{"formula": "amorphous In-Ga-Zn-O (In:Ga:Zn = 10:1:1)", "case": "O atom (bonded to 4 In; 2.60 Å from the defect) at interstitial H (charge +1; as a hydroxyl; nearest metals Ga at 2.4 Å, In at 2.6 Å, In at 2.8 Å, In at 2.9 Å and Zn at 3.2 Å)", "xc": "HSE06 on r2SCAN geometries", "remark": "such values missed their lab check; a learned potential made the glass; includes a lasting rearrangement of the glass", "¹⁷O quadrupole coupling constant (C_Q) [MHz]": -1.43}
{"formula": "amorphous In-Ga oxide (In:Ga = 2:1)", "case": "O atom (bonded to 2 In and 1 Ga; 2.86 Å from the defect) at interstitial H (charge -1; as a hydroxyl; nearest metals In at 2.5 Å, Ga at 2.6 Å, In at 2.6 Å, In at 2.7 Å and In at 3.3 Å)", "xc": "HSE06 on r2SCAN geometries", "remark": "such values missed their lab check; a learned potential made the glass; metals trap two of the electrons, and in HSE06 such forms are almost never as stable as charge +1", "¹⁷O quadrupole coupling constant (C_Q) [MHz]": 4.61}
{"formula": "amorphous InGaO_x (In/Ga = 1/2)", "case": "O atom (bonded to 1 In and 2 Ga; 3.00 Å from the defect) at interstitial H (charge -1; as H on metal; nearest metals Ga at 1.7 Å, In at 2.1 Å, Ga at 2.5 Å, Ga at 3.1 Å and Ga at 3.4 Å)", "xc": "LAK on r2SCAN geometries", "remark": "such values missed their lab check; a learned potential made the glass; usually not the lowest form at this charge", "¹⁷O quadrupole coupling constant (C_Q) [MHz]": 3.77}
{"formula": "amorphous In-Ga-Zn oxide (In:Ga:Zn = 1:4:1)", "case": "O atom (bonded to 2 In, 1 Ga and 1 Zn at 1.93 to 2.36 Å), defect-free, quenched sample 3", "xc": "DFT (r2SCAN)", "remark": "such values missed their lab check; a learned potential made the glass", "¹⁷O quadrupole coupling constant (C_Q) [MHz]": 4.07, "quadrupolar asymmetry parameter ηQ": 0.40}
{"formula": "amorphous GaZnO_x (Ga/Zn = 5/1)", "case": "O atom (bonded to 4 Ga; 2.74 Å from the defect) at an O vacancy with one H 3.9 Å away (charge +1; as H on metal; the missing O was bonded to 3 Ga; the metals nearest to the vacant site are Ga at 1.8 Å, Ga at 2.1 Å, Ga at 2.4 Å, Ga at 2.9 Å and Ga at 3.2 Å)", "xc": "LAK on r2SCAN geometries", "remark": "such values missed their lab check; a learned potential made the glass", "¹⁷O quadrupole coupling constant (C_Q) [MHz]": -2.39}
{"formula": "amorphous In-Ga-Zn-O (In:Ga:Zn = 2:3:1)", "case": "O atom (bonded to 1 In, 2 Ga and 1 Zn at 1.88 to 2.61 Å), melt-quench model no. 7, without defects", "xc": "HSE06 on r2SCAN geometries", "remark": "such values missed their lab check; a learned potential made the glass", "¹⁷O quadrupole coupling constant (C_Q) [MHz]": -4.54}
{"formula": "amorphous In-Ga-Zn-O (In:Ga:Zn = 2:1:3)", "case": "O atom (bonded to 2 In and 1 Ga; 1.56 Å from the defect) at interstitial H (charge -1; as a hydroxyl; nearest metals Zn at 2.3 Å, In at 2.5 Å, Zn at 2.6 Å, In at 2.8 Å and In at 2.8 Å)", "xc": "LAK on r2SCAN geometries", "remark": "such values missed their lab check; a learned potential made the glass; it may ionize in a larger cell; metals trap two of the electrons, and in HSE06 such forms are almost never as stable as charge +1", "¹⁷O quadrupole coupling constant (C_Q) [MHz]": 2.19}
{"formula": "amorphous InGaO_x (In/Ga = 1/1)", "case": "O atom (bonded to 2 In and 1 Ga; 2.72 Å from the defect) at an O vacancy (charge 0; the missing O was bonded to 3 Ga; nearest metals Ga at 1.5 Å, Ga at 1.6 Å, Ga at 2.4 Å, In at 3.4 Å and Ga at 3.4 Å)", "xc": "HSE06 on r2SCAN geometries", "remark": "such values missed their lab check; a learned potential made the glass", "¹⁷O quadrupole coupling constant (C_Q) [MHz]": 6.26}
{"formula": "amorphous InGaO_x (In/Ga = 1/5)", "case": "O atom (bonded to 1 In and 2 Ga; 3.46 Å from the defect) at an O vacancy (charge 0; the missing O was bonded to 3 Ga; nearest metals Ga at 1.4 Å, Ga at 1.7 Å, Ga at 2.1 Å, Ga at 3.1 Å and Ga at 3.6 Å)", "xc": "DFT (r2SCAN)", "remark": "such values missed their lab check; a learned potential made the glass", "¹⁷O quadrupole coupling constant (C_Q) [MHz]": 5.11, "quadrupolar asymmetry parameter ηQ": 0.41}
{"formula": "amorphous GaZnO_x (Ga/Zn = 1/2)", "case": "O atom (bonded to 2 Ga and 1 Zn; 3.12 Å from the defect) at an O vacancy holding one H (charge -1; as H on metal; the missing O was bonded to 1 Ga and 3 Zn; nearest metals Zn at 1.3 Å, Ga at 1.7 Å, Zn at 2.0 Å, Zn at 2.1 Å and Zn at 3.2 Å)", "xc": "HSE06 on r2SCAN geometries", "remark": "such values missed their lab check; a learned potential made the glass; it may ionize in a larger cell; metals trap two of the electrons, and in HSE06 such forms are almost never as stable as charge +1", "¹⁷O quadrupole coupling constant (C_Q) [MHz]": -3.95}
{"formula": "amorphous In-Zn oxide (In:Zn = 5:1)", "case": "O atom (bonded to 1 In and 3 Zn at 1.96 to 2.03 Å), defect-free, quenched sample 6", "xc": "DFT (r2SCAN)", "remark": "such values missed their lab check; a learned potential made the glass", "¹⁷O quadrupole coupling constant (C_Q) [MHz]": 2.84, "quadrupolar asymmetry parameter ηQ": 0.69}
{"formula": "amorphous InZnO_x (In/Zn = 1/2)", "case": "O atom (bonded to 2 In and 2 Zn; 2.58 Å from the defect) at interstitial H (charge -1; as H on metal; nearest metals Zn at 1.7 Å, Zn at 2.0 Å, In at 2.0 Å, In at 2.8 Å and Zn at 3.3 Å)", "xc": "HSE06 on r2SCAN geometries", "remark": "such values missed their lab check; a learned potential made the glass; it may ionize in a larger cell; usually not the lowest form at this charge", "¹⁷O quadrupole coupling constant (C_Q) [MHz]": -1.70}
{"formula": "amorphous InZnO_x (In/Zn = 1/5)", "case": "O atom (bonded to 4 Zn at 1.90 to 1.97 Å), melt-quench model no. 5, without defects", "xc": "DFT (r2SCAN)", "remark": "such values missed their lab check; a learned potential made the glass", "¹⁷O quadrupole coupling constant (C_Q) [MHz]": 1.54, "quadrupolar asymmetry parameter ηQ": 0.54}
{"formula": "amorphous In-Ga-Zn-O (In:Ga:Zn = 4:1:1)", "case": "O atom (bonded to 1 In, 1 Ga and 1 Zn at 1.82 to 2.08 Å), melt-quench model no. 5, without defects", "xc": "HSE06 on r2SCAN geometries", "remark": "such values missed their lab check; a learned potential made the glass", "¹⁷O quadrupole coupling constant (C_Q) [MHz]": 4.48}
{"formula": "amorphous GaZnO_x (Ga/Zn = 1/1)", "case": "O atom (bonded to 1 Ga and 2 Zn; 3.40 Å from the defect) (the lower in coupling of 2 such) at an O vacancy holding one H (charge -1; as H on metal; the missing O was bonded to 1 Ga and 3 Zn; nearest metals Zn at 1.7 Å, Ga at 1.7 Å, Zn at 1.8 Å, Zn at 2.1 Å and Zn at 3.7 Å)", "xc": "HSE06 on r2SCAN geometries", "remark": "such values missed their lab check; a learned potential made the glass; it may ionize in a larger cell; metals trap two of the electrons", "¹⁷O quadrupole coupling constant (C_Q) [MHz]": 5.02}
{"formula": "glassy In2O3", "case": "O atom (of a hydroxyl; neighbours In at 2.08 Å (which has 4 O), In at 2.31 Å (5 O); H at 0.968 Å; 0.97 Å from the defect) at interstitial H (charge -1; as a hydroxyl; nearest metals In at 2.7 Å, In at 2.8 Å, In at 2.9 Å, In at 3.2 Å and In at 3.7 Å)", "xc": "DFT (r2SCAN)", "remark": "such values missed their lab check; a learned potential made the glass; metals trap two of the electrons, and in HSE06 such forms are almost never as stable as charge +1", "¹⁷O quadrupole coupling constant (C_Q) [MHz]": -6.29, "quadrupolar asymmetry parameter ηQ": 0.58}
{"formula": "amorphous In-Ga-Zn-O (In:Ga:Zn = 3:1:1)", "case": "O atom (bonded to 3 In; 2.76 Å from the defect) at an O vacancy (charge 0; the missing O was bonded to 1 In and 2 Ga; nearest metals In at 1.4 Å, Ga at 1.8 Å, Ga at 2.3 Å, In at 3.5 Å and In at 3.5 Å)", "xc": "LAK on r2SCAN geometries", "remark": "such values missed their lab check; a learned potential made the glass; it may ionize in a larger cell", "¹⁷O quadrupole coupling constant (C_Q) [MHz]": 3.86}
{"formula": "amorphous In-Ga-Zn-O (In:Ga:Zn = 3:2:1)", "case": "O atom (bonded to 2 In and 1 Ga; to 2 In and 2 Ga without the defect; 3.37 Å from the defect) at interstitial H (charge -1; as a hydroxyl; nearest metals Ga at 2.4 Å, In at 2.8 Å, In at 3.0 Å, In at 3.2 Å and Ga at 3.2 Å)", "xc": "HSE06 on r2SCAN geometries", "remark": "such values missed their lab check; a learned potential made the glass; it may ionize in a larger cell; metals trap two of the electrons, and in HSE06 such forms are almost never as stable as charge +1; includes a lasting rearrangement of the glass", "¹⁷O quadrupole coupling constant (C_Q) [MHz]": -5.09}
{"formula": "amorphous InZnO_x (In/Zn = 2/1)", "case": "O atom (bonded to 4 In; 3.21 Å from the defect) at interstitial H (charge +1; as a hydroxyl; nearest metals Zn at 2.5 Å, In at 2.6 Å, In at 2.7 Å, In at 3.1 Å and Zn at 3.1 Å)", "xc": "DFT (r2SCAN)", "remark": "such values missed their lab check; a learned potential made the glass; includes a lasting rearrangement of the glass", "¹⁷O quadrupole coupling constant (C_Q) [MHz]": 2.17, "quadrupolar asymmetry parameter ηQ": 0.37}
{"formula": "amorphous InZnO_x (In/Zn = 1/1)", "case": "O atom (bonded to 3 In and 1 Zn; 2.97 Å from the defect) at an O vacancy holding one H (charge +1; as H on metal; the missing O was bonded to 3 In; nearest metals In at 1.9 Å, In at 2.3 Å, In at 2.6 Å, Zn at 3.3 Å and Zn at 3.3 Å)", "xc": "HSE06 on r2SCAN geometries", "remark": "such values missed their lab check; a learned potential made the glass; includes a lasting rearrangement of the glass", "¹⁷O quadrupole coupling constant (C_Q) [MHz]": 1.49}
{"formula": "amorphous InGaZnO4", "case": "O atom (bonded to 2 Ga and 1 Zn; 2.32 Å from the defect) at an O vacancy with one H 3.5 Å away (charge -1; as H on metal; the missing O was bonded to 3 In and 1 Ga; the metals nearest to the vacant site are In at 1.6 Å, In at 1.8 Å, In at 2.2 Å, Zn at 3.5 Å and Ga at 3.6 Å)", "xc": "HSE06 on r2SCAN geometries", "remark": "such values missed their lab check; a learned potential made the glass; metals trap two of the electrons, and in HSE06 such forms are almost never as stable as charge +1", "¹⁷O quadrupole coupling constant (C_Q) [MHz]": 5.79}
{"formula": "amorphous InGaO_x (In/Ga = 3/1)", "case": "O atom (bonded to 3 In and 1 Ga; 2.75 Å from the defect) at interstitial H (charge +1; as a hydroxyl; nearest metals In at 2.6 Å, Ga at 2.6 Å, Ga at 2.7 Å, In at 2.9 Å and In at 2.9 Å)", "xc": "HSE06 on r2SCAN geometries", "remark": "such values missed their lab check; a learned potential made the glass", "¹⁷O quadrupole coupling constant (C_Q) [MHz]": 2.92}
{"formula": "amorphous Ga-Zn oxide (Ga:Zn = 2:1)", "case": "O atom (bonded to 3 Ga; 3.07 Å from the defect) at an O vacancy (charge +2; the missing O was bonded to 2 Ga and 1 Zn; nearest metals Zn at 2.6 Å, Zn at 3.0 Å, Ga at 3.1 Å, Ga at 3.2 Å and Ga at 3.6 Å)", "xc": "HSE06 on r2SCAN geometries", "remark": "such values missed their lab check; a learned potential made the glass", "¹⁷O quadrupole coupling constant (C_Q) [MHz]": 6.24}
{"formula": "amorphous InZnO_x (In/Zn = 1/3)", "case": "O atom (bonded to 3 In and 1 Zn; 2.92 Å from the defect) at interstitial H (charge +1; as a hydroxyl; nearest metals Zn at 2.3 Å, Zn at 2.5 Å, In at 2.8 Å, In at 2.8 Å and In at 3.0 Å)", "xc": "DFT (r2SCAN)", "remark": "such values missed their lab check; a learned potential made the glass; includes a lasting rearrangement of the glass", "¹⁷O quadrupole coupling constant (C_Q) [MHz]": -3.16, "quadrupolar asymmetry parameter ηQ": 0.68}